{"formula": "amorphous SiO2 with 4.1×10¹⁴ OH/cm²", "case": "reaction O-H* + Ru(EtCp)2 → O-Ru(EtCp)* + EtCpH (Ru(EtCp)2 = bis(ethylcyclopentadienyl)ruthenium) at a full inhibitor layer of (dimethylamino)trimethylsilane (bound by SiMe3(NMe2) + H* → SiC3H9* + C2H7N; 2.8 per nm²), less one molecule per cell,, 1.45 nm² surface unit cell", "xc": "r²SCAN+rVV10", "remark": "one patch of a glass that a learned potential made; the slab has a lower form", "Bader partial charge on the reacting O atom in the transition-state structure [e]": -1.45, "Bader partial charge on the reacting H atom in the transition-state structure [e]": 0.42, "Bader partial charge on the reacting Ru atom in the transition-state structure [e]": 0.79, "Bader partial charge on the reacting C atom in the transition-state structure [e]": -0.19}
{"formula": "amorphous Al2O3 with 7.2×10¹⁴ OH/cm²", "case": "reaction MoCp2H2 → MoH(C5H5)2* + H* (MoCp2H2 = bis(cyclopentadienyl)dihydridomolybdenum), 1.11 nm² surface unit cell", "xc": "r²SCAN+rVV10", "remark": "one patch of a glass that a learned potential made; the slab has a lower form", "Bader partial charge on the reacting O atom in the transition-state structure [e]": -1.49, "Bader partial charge on the reacting Al atom in the transition-state structure [e]": 2.55, "Bader partial charge on the reacting Mo atom in the transition-state structure [e]": 1.45, "Bader partial charge on the reacting H atom in the transition-state structure [e]": -0.73}